When P-AlSe/HfSe₂ with GaSe-type AlSe above HfSe₂, AbC BccB stacking (bottom-up stacking notation, uppercase anions, strained into a commensurate 1×1 cell) is calculated with optB86b-vdW (remark: not checked against measurements; sensitive to the choice of valence shells), the energy relative to AbC AbbA stacking is 16.24 meV per unit cell and the interlayer spacing between the facing atomic planes is 3.239 Å.
We ran rev-vdW-DF2 on a parallel bilayer of GaSe-type AlSe on ZrS2 midway between AbC AbbA and AbC BccB stacking (bottom-up stacking notation, uppercase anions, strained into a commensurate 1×1 cell) (remark: not checked against measurements; sensitive to the choice of valence shells) and found that its energy relative to AbC AbbA stacking is 21.64 meV per unit cell and its interlayer spacing between the facing atomic planes is 3.202 Å.